At the r²SCAN level, Ge3WN4 in C2/c, monoclinic shows an energy of formation of -0.24 eV/atom.

At the r²SCAN level, Co2Ni6Cu2H5 in P-3m1, trigonal shows an energy of formation of 0.03 eV/atom.

According to r2SCAN+D4, Bi3O2S3 in I4/mmm, tetragonal has an energy of formation of -0.83 eV/atom.

According to r²SCAN, PbF2 in P63/mmc, hexagonal has an energy of formation of -2.45 eV/atom. In experiments on PbF2 (phase not stated), the formation enthalpy is -2.294 eV/atom (298 K).

According to r2SCAN+rVV10, ZnSi2Bi2 in R-3m, rhombohedral has an energy of formation of 0.23 eV/atom.

According to r2SCAN+U, Y2FeMoO6 in R3, rhombohedral has an energy of formation of -2.87 eV/atom.

At the r²SCAN level, PmScSiO5 in P21/c shows an energy of formation of -3.54 eV/atom.

At the r2SCAN+U level, CrTiMoO6 in P-421m, tetragonal shows an energy of formation of -2.53 eV/atom.

According to r²SCAN, TiPtGa in P63/mmc, hexagonal has an energy of formation of -0.89 eV/atom.

At the r²SCAN level, Pr3Ru2O8 in P4/mmm, tetragonal shows an energy of formation of -2.54 eV/atom.

According to r²SCAN, CaMgRh2O5 in Pmc21, orthorhombic has an energy of formation of -1.91 eV/atom.

At the r2SCAN+rVV10 level, Ti2Se5 in C2/m, monoclinic shows an energy of formation of -1.10 eV/atom.

According to r²SCAN, MoBC in P63mc has an energy of formation of -0.07 eV/atom.

According to r²SCAN, MnFeGe2 in Amm2, orthorhombic has an energy of formation of -0.03 eV/atom.

According to r²SCAN, Ni5Si11 in Im-3m, cubic (spin-restricted) has an energy of formation of -0.29 eV/atom.

According to r2SCAN+U, Sr2LaCoO5 in C2 has an energy of formation of -2.76 eV/atom.